First-principles data

At the r²SCAN level, Ta₂Cu (Fmmm, No. 69) (lattice fixed to that of Ta₂Au) shows a density of states within about 0.2 eV of the Fermi level of 0.731 states/eV per atom and a mean Fermi velocity of 4.729 10⁵ m/s.
According to GGA-PBEsol, SmIr₃B (Pm3̄m, No. 221) has a density of states within about 0.2 eV of the Fermi level of 2.025 states/eV per atom, a spin polarisation near the Fermi level of 74.45 % and a largest spin moment on one atom of 5.133 μB.
According to SCAN, Hf₄SnC₂As (P6̄m2, No. 187) has a density of states within about 0.2 eV of the Fermi level of 0.241 states/eV per atom.
According to WC, IrNi₅ (P6̄2m, No. 189) has a density of states within about 0.2 eV of the Fermi level of 1.619 states/eV per atom, a spin polarisation near the Fermi level of -51.18 % and a largest spin moment on one atom of 0.718 μB.
According to LDA, CaMn2O3 (Cmmm) has a density of states within about 0.2 eV of the Fermi level of 0.442 states/eV per atom, a spin polarisation near the Fermi level of -36.31 % and a largest spin moment on one atom of 3.611 μB.
At the HSE06 level, CoNi₂AuIn₂ (P4̄m2, No. 115) (remark: not the ground state) shows a density of states within about 0.2 eV of the Fermi level of 0.394 states/eV per atom, a spin polarisation near the Fermi level of -5.83 % and a largest spin moment on one atom of 2.011 μB.
At the LDA level, Ti₂CoPd (P4/mmm, No. 123) shows a density of states within about 0.2 eV of the Fermi level of 1.232 states/eV per atom and a mean Fermi velocity of 2.209 10⁵ m/s.
At the r2SCAN+SOC level, MgZnSiAl₂ (I4mm, No. 107) (lattice fixed to that of MgZnGaAl₂) shows a density of states within about 0.2 eV of the Fermi level of 0.382 states/eV per atom.
According to HSE06, Hf₂VIn (P4/mmm, No. 123) has a density of states within about 0.2 eV of the Fermi level of 0.568 states/eV per atom and a mean Fermi velocity of 5.254 10⁵ m/s.
According to LDA, Ti₆MnCo (I4/mmm, No. 139) has a density of states within about 0.2 eV of the Fermi level of 1.291 states/eV per atom.
According to GGA-PBEsol, Co₂Ag₃Al₂ (C2/m, No. 12) (ε_biax = -0.8% in the (001) plane) has a density of states within about 0.2 eV of the Fermi level of 0.648 states/eV per atom, an energy relative to the unstrained cell of 0.607 meV/atom and a mean in-plane stress, positive in tension of -0.865 GPa.
At the HSE06 level, Fe₂PdAlC (P4/mmm, No. 123) shows a density of states within about 0.2 eV of the Fermi level of 0.273 states/eV per atom, a spin polarisation near the Fermi level of -54.04 % and a largest spin moment on one atom of 2.718 μB.